conversion of surface-bound CO to surface C and surface O on molybdenum (110) already carrying 12.5 CO per square nanometre, surface cell area 1.12 nm²
functional: harmonic transition-state theory on r2SCAN+rVV10//rev-vdW-DF2
remark: the same calculation in rev-vdW-DF2 missed its lab check on clean surfaces' barriers; the barrier may be too high, as the path starts above the reactants' lowest state
decadic logarithm of the forward rate coefficient in s⁻¹ at 200 °C: -5.5
decadic logarithm of the forward rate coefficient in s⁻¹ at 300 °C: -2.4
decadic logarithm of the forward rate coefficient in s⁻¹ at 400 °C: -0.2
log10(k_rev/s⁻¹) at 300 °C, per site at unit coverages: -11.4
log₁₀ of the reaction probability per gas-surface collision at 300 °C, without blocking by the layer: -5.7

gas-phase formation of Ti(SiH3)Cl3 and HCl from TiCl4 and SiH4 by silylation
functional: transition-state theory with Eckart tunneling on CCSD(T)//ωB97X-D3(BJ)
remark: not checked against measurements; its basis overbinds saddles with such heavy atoms, so the barrier is probably too low
log10 rate constant (cm3 molecule-1 s-1, 100 °C, high-P limit): -40.3
log10 rate constant (cm3 molecule-1 s-1, 200 °C, high-P limit): -34.4
log10 rate constant (cm3 molecule-1 s-1, 300 °C, high-P limit): -30.5
log10 rate constant (cm3 molecule-1 s-1, 400 °C, high-P limit): -27.7

gaseous Zr(NHtBu)(NMe2)3
functional: PBE0-D3(BJ)
shortest Zr-N distance, centre to ligand: 2.047 Å
d_max(Zr-N), center to ligand: 2.065 Å
intrinsic atomic orbital (IAO) charge of the central Zr atom: 1.39 e
net atomic charge of the central zirconium atom by Bader partitioning: 2.40 e

interstitial H at the metastable form of the coincidence interface of NiAl(110) with N-terminated wurtzite AlN(000-1), interfacial solute density of one atom per 0.93 nm², 8:11 surface cells in coincidence at 12.4°, AlN side strained by 3.7% and -2.7%
functional: GGA-PBEsol
remark: not checked against measurements; an idealized interface, with no sites tried inside the AlN; the clean interface may be only metastable
segregation energy of the most favorable segregation site, with respect to an interstitial site in bulk NiAl (negative for binding): -0.75 eV

hydroxylated monoclinic HfO2 (-111) facet with 2.3 terminal OH and 2.3 μ-OH groups per nm², F atom (bonded to 3 Hf of the surface) of reacted NF3 (split into FN (on O) and 2 × F (on Hf)), at a coverage of 0.76/nm²
functional: PBEsol ΔSCF on r2SCAN+rVV10 geometries
remark: not checked against measurements; other products may be lower
ΔBE(F 1s) vs. F bonded to N in NF3(g): -4.22 eV

interstitial H in amorphous In-Zn-O with an In/Zn atomic ratio of 5/1, model 1 (174 atoms/cell), Fermi level at E_C, reservoir ½H2
functional: HSE
remark: a learned potential made the glass; the activation energy is too high, to judge by measurements
E_form,min + E_mig (long-range), charge +1: -0.38 eV

gas-phase DEA reaction SiH2F + e⁻ → SiHF⁻ + H
functional: ωB97M-V//ωB97X-D3(BJ)
remark: not checked against measurements
thermochemical threshold E_th(0 K): 1.69 eV

4H-SiC, hafnium dopant on a carbon site, 4H phase, 1×10²⁰ cm⁻³ of off-center Hf_C(h) in the +2 charge state, akin to a vacancy-interstitial complex, without electron-phonon scattering
functional: PBEsol (partly with r2SCAN force constants) + T-matrix and Boltzmann transport
remark: the same calculation in r2SCAN missed its lab check on dopants that give free carriers; the defect's scattering is probably a little low; from a small supercell, whose images affect the defect strongly
κ_lat perpendicular to c at 300 K: 89.6 W/m-K
κ_ph(300 K) along c: 85.2 W/m-K

wurtzite-type GaN with yttrium substituted on 8.33% of the cation sites, (0001) film, +1% biaxial strain, Ga44Y4N48 SQS cell, homogeneous polarization switching via the h-BN-like structure
functional: GGA-PBEsol
remark: the same calculation in r2SCAN+rVV10 missed its lab check; real films switch at far lower fields
ideal coercive field from the steepest point of the switching energy profile, forward: 35.7 MV/cm
intrinsic coercive field from the maximum slope of the switching path, backward: 35.7 MV/cm

Gd-doped monoclinic Hf0.5Zr0.5O2 (P21/c) with Gd on 6.25% of cation sites and charge-compensating vacancies on 1.56% of O sites, epitaxially strained to the (111) plane of the polar phase at +3% biaxial strain, in its own lowest-energy orientation, single Hf15Zr15Gd2O63 SQS
functional: r²SCAN
remark: not checked against measurements
relative energy with respect to the ferroelectric Pca2_1 film: -39.0 meV per formula unit

sinoite (Si2ON2), interstitial phosphorus, at the chemical-potential limit giving the lowest formation energy, Δμ(P) = 0 eV (elemental reference)
functional: r2SCAN with HSE06 band edges
remark: a lower state may be missing; not checked against measurements
ΔE_f(q = +1) with the Fermi energy at the VBM: 2.38 eV
ΔE_f(q = 0) with the Fermi energy at the VBM: 4.89 eV
ΔE_f(q = -1) with the Fermi energy at the VBM: 8.37 eV
ΔE_f(q = -2) with the Fermi energy at the VBM: 14.16 eV
formation energy (E_F = E_g/2): 4.89 eV

FeCl2(CO) + CO dissociation channel of the isolated FeCl2(CO)2 molecule
functional: B2GP-PLYP-D3(BJ)//ωB97X-D3(BJ)
remark: not checked against measurements
0 K bond dissociation energy: 0.54 eV

Al3Sc (Pm-3m), free-standing 1.3 nm diameter [100] nanowire, periodic Al24Sc8 cell of 32 atoms, current parallel to the wire, at 300 K
functional: RPBE on rescaled r2SCAN geometries
remark: not checked against measurements
conductance in the ballistic limit: 5.93 G₀
specific ballistic conductance G_b/A: 0.336 ×10¹⁵ S/m²
area-normalized ballistic conductance relative to bulk: 0.585
conductivity relative to bulk at the same constant relaxation time: 0.292

SiO2 (amorphous, dried, strained and exposed Si, free OH: 1.4/nm²), Cl atom (in Cl5Ta; bonded to Ta; Cl-Ta 2.26 Å) of reacted TaCl5 (inserted into a surface Si-O bond), at a coverage of 0.69/nm²
functional: PBEsol ΔSCF on r2SCAN+rVV10 geometries
remark: its lab check passed, but had no case like this; one small patch, and a learned potential made the glass; the surface is metastable, as it has a lower form; other products may be lower
Cl 2p3/2 binding energy (referenced to the vacuum level of the adsorbate-free surface, calibrated to one measured line): 205.23 eV

HF adsorbed on Ge(110)-(1×1)-H with monolayer H termination of the top Ge atoms, molecularly adsorbed at 0.74 per nm²
functional: r2SCAN+rVV10
closest nonbonded H···H contact between adsorbate and surface: 1.68 Å
largest F-H bond length change, adsorbed minus free molecule: 0.010 Å

interstitial H near the a-HfO2/a-InGa3Zn2O8 interface, 3.4 Å from interface 2 in a-HfO2, bonded to 1 O for q = +1 and to 2 Hf for q = -1
functional: r²SCAN
remark: one site in one model; one charge is only metastable; the same calculation in HSE06 missed its lab check
Fermi level above the amorphous InGa3Zn2O8 VBM at which charge states +1 and 0 have equal formation energy: 4.20 eV
Fermi level above the amorphous InGa3Zn2O8 VBM at which charge states +1 and -1 have equal formation energy: 2.69 eV

a-In–Ga–Zn–O with cation ratio In:Ga:Zn = 2:1:3, In atom (bonded to 6 O at 2.07 to 2.36 Å), sample 1, generated by quenching, no defect introduced
functional: r²SCAN
remark: such values missed their lab check, which had only other elements; a learned potential made the glass
C_Q(¹¹⁵In): -221 MHz
EFG asymmetry parameter η: 0.38

Ge (Fd-3m) with C on 1.56% of the Ge sites (6.8×10²⁰ cm⁻³), periodic array of neutral dopants, at the undoped r2SCAN lattice, no spin-orbit coupling, conduction band edge taken at L
functional: HSE06 on r2SCAN geometries
remark: not checked against measurements
E_V(doped) − E_V(undoped) with the host cores aligned: -0.017 eV
VBM spectral weight: 97 %
C-projected weight of the valence-band edge: 1.2 %
doping-induced conduction band edge shift (aligned at the host cores): -0.086 eV
Bloch character retained by the conduction band edge: 95 %
C character at the bottom of the conduction band: 1.1 %

amorphous InGaZnO4 of low density (5.24 g/cm³), O atom (bonded to 2 Ga and 1 Zn; 2.71 Å from the defect) at an O vacancy holding one H (charge +1; as H on metal; the missing O was bonded to 2 In and 1 Zn; nearest metals In at 2.0 Å, In at 2.1 Å, Zn at 2.2 Å, Zn at 3.1 Å and Ga at 3.2 Å)
functional: LAK on r2SCAN geometries
remark: such values missed their lab check; a learned potential made the glass
oxygen-17 quadrupolar coupling C_Q: 3.72 MHz

surface reaction Mo(NH3)Br4(ads) → Mo(NH3)Br3(ads) + Br(ads) on the Mo/N-terminated (001) plane of β-Mo2N
functional: rev-vdW-DF2
remark: this method puts whole depositions too far uphill
ΔE_r (each adsorbed species calculated separately): -0.02 eV

RhSi (Pnma), structure optimized with r2SCAN, axes chosen so that c > a > b
functional: r2SCAN + SOC + Boltzmann transport with a constant relaxation time
remark: the same calculation in r2SCAN missed its lab check on Hall coefficients for a constant mean free path; the mean Hall coefficient's sign depends on the scattering that is assumed; so anisotropic that a polycrystal's value can lie far from the mean
ordinary R_H at 295 K (H ∥ a, low-field limit, negative if electron-like): 3.12 ×10⁻¹⁰ m³/C
weak-field ordinary Hall coefficient at 295 K with the magnetic field along the b axis: 2.23 ×10⁻¹⁰ m³/C
ordinary part of the weak-field Hall coefficient at 295 K for H//c (R_H < 0 if electron-like): 4.81 ×10⁻¹⁰ m³/C
direction-averaged ordinary low-field Hall coefficient R_H at 295 K (negative for electrons): 3.39 ×10⁻¹⁰ m³/C

reaction Mo(N(CH3)2)2* → Mo(CH3NCH2)(N(CH3)2)* + H* on hexagonal MoSi2(10-11)
functional: non-spin-polarized r2SCAN+rVV10//rev-vdW-DF2 in VASP
remark: the same calculation in rev-vdW-DF2 missed its lab check; these minima needn't be the lowest
ΔE‡_fwd relative to the local minimum adjoining the TS on the reactant side: 0.484 eV
reverse barrier from the local minimum just after the transition state: 0.401 eV

Al3Ti (I4/mmm), off-center F on Al's site, 4d Wyckoff site of Al, TiAl3 structure type, Pearson symbol tI8
functional: RPBE
remark: not checked against measurements
relative formation energy of F (most stable site = 0) under extreme Al-rich conditions, at which a native defect forms at no energy cost: 2.17 eV
relative formation energy of F (most stable site = 0) under extreme Ti-rich conditions, at which a native defect forms at no energy cost: 0.41 eV
defect formation energy relative to the lowest-energy F site, with chemical potentials halfway between their extremes: 0.98 eV

α-Ga2O3 (R-3c), interstitial cobalt
functional: r²SCAN
shortest Co–O bond length, q = +4: 1.86 Å
shortest Co–O bond length, q = +3: 1.91 Å
shortest Co–O bond length, q = +1: 2.10 Å